W2ZnO6 in #31 by r2SCAN+U → crystal density 8.41 g/cc, decomposition energy (negative if stable) 115 meV atom⁻¹
AlSc2Cu7Ba4O6 in #139 by DFT (r2SCAN) → crystal density 6.00 g/cc, decomposition energy (negative if stable) 66 meV atom⁻¹, cohesive energy 5.01 eV/atom, DOS at E_F 0.19 per eV per atom
Ta16Zn7AgO48 in #8 by r2SCANh → crystal density 8.46 g/cc, decomposition energy (negative if stable) 31 meV atom⁻¹
TaPt3 in P63/mmc by DFT (r2SCAN) → crystal density 20.39 g/cc, cohesive energy 6.99 eV/atom, DOS at E_F 0.45 per eV per atom
Y2BaSiO3N2 in #108 by r2SCAN+rVV10 → crystal density 5.87 g/cc, decomposition energy (negative if stable) 85 meV atom⁻¹, cohesive energy 6.49 eV/atom
wurtzite BeSe in #186 by DFT (r2SCAN) → crystal density 4.24 g/cc, decomposition energy (negative if stable) 7 meV atom⁻¹, cohesive energy 4.09 eV/atom [measured: BeSe (F-43m): cohesive energy 3.76 eV per atom (heats of formation); BeSe (sphalerite, F-43m): density 4.315 g/cm³]
Ti17S18 in #5 by DFT (r2SCAN) → crystal density 4.30 g/cc, decomposition energy (negative if stable) 38 meV atom⁻¹, cohesive energy 5.41 eV/atom, DOS at E_F 0.16 per eV per atom
OsTa4 in #87 by DFT (r2SCAN) → crystal density 17.78 g/cc, decomposition energy (negative if stable) 21 meV atom⁻¹, cohesive energy 8.27 eV/atom, DOS at E_F 0.54 per eV per atom
MgTa2N3 in P63/mcm by DFT (r2SCAN) → crystal density 11.60 g/cc, decomposition energy (negative if stable) -64 meV atom⁻¹, cohesive energy 6.74 eV/atom
Sc3Gd5O12 in #148 by DFT (r2SCAN) → crystal density 6.49 g/cc, decomposition energy (negative if stable) 55 meV atom⁻¹, cohesive energy 7.04 eV/atom
LiBC in #194 by DFT (r2SCAN) → crystal density 2.17 g/cc, decomposition energy (negative if stable) -87 meV atom⁻¹, cohesive energy 5.58 eV/atom
GaCu2BTe4 in #82 by r2SCAN+rVV10 → crystal density 6.18 g/cc, decomposition energy (negative if stable) 87 meV atom⁻¹, cohesive energy 3.52 eV/atom
SrGeO2 in #11 by DFT-PBEsol → crystal density 4.43 g/cc, decomposition energy (negative if stable) 104 meV atom⁻¹
Ca2SrO3 in #70 by DFT (r2SCAN) → crystal density 4.01 g/cc, decomposition energy (negative if stable) 27 meV atom⁻¹, cohesive energy 5.52 eV/atom
CoSeO3·H2O in #14 by r2SCAN+U+rVV10 → crystal density 3.93 g/cc, decomposition energy (negative if stable) 8 meV atom⁻¹
Zn2Rh2Ba in #139 by DFT (r2SCAN) → crystal density 7.91 g/cc, decomposition energy (negative if stable) 116 meV atom⁻¹, cohesive energy 3.48 eV/atom, DOS at E_F 0.41 per eV per atom
Pd2Ir3Ta in #99 by DFT (r2SCAN) → crystal density 18.07 g/cc, decomposition energy (negative if stable) 61 meV atom⁻¹, cohesive energy 6.69 eV/atom, DOS at E_F 0.64 per eV per atom
Zn4P6N12S in #217 by DFT (r2SCAN) → crystal density 3.93 g/cc, decomposition energy (negative if stable) -82 meV atom⁻¹, cohesive energy 4.45 eV/atom [measured: density 3.86 g/cm³ (cubic, X-ray density from lattice parameter)]
In2CdSe4 in #91 by r2SCAN+rVV10 → crystal density 5.92 g/cc, decomposition energy (negative if stable) 45 meV atom⁻¹, cohesive energy 3.16 eV/atom [measured: In2CdSe4 (P-42m): density 5.54 g/cm³ (direct experimental density, not x-ray)]
In10Nb3Zr in #38 by DFT (r2SCAN) → crystal density 8.13 g/cc, decomposition energy (negative if stable) 2 meV atom⁻¹, cohesive energy 3.69 eV/atom, DOS at E_F 0.52 per eV per atom
WCrO4 in #14 by r2SCAN+U → crystal density 7.77 g/cc, decomposition energy (negative if stable) -30 meV atom⁻¹
Th2Ac2O7 in #227, NM calculation by DFT (r2SCAN) → crystal density 8.78 g/cc, cohesive energy 7.39 eV/atom
Nb in #62 by DFT (r2SCAN) → crystal density 8.53 g/cc, decomposition energy (negative if stable) 30 meV atom⁻¹, cohesive energy 6.40 eV/atom, DOS at E_F 1.20 per eV per atom [measured: Nb (Im-3m): cohesive energy 725.9 kJ/mol (atomisation enthalpy at 298 K); Nb (bc cubic, Im-3m): density 8.57 g/cm³ (293 K)]
Al4Rh4Ba in #129 by r2SCAN+rVV10 → crystal density 7.04 g/cc, decomposition energy (negative if stable) 70 meV atom⁻¹, cohesive energy 5.46 eV/atom, DOS at E_F 0.21 per eV per atom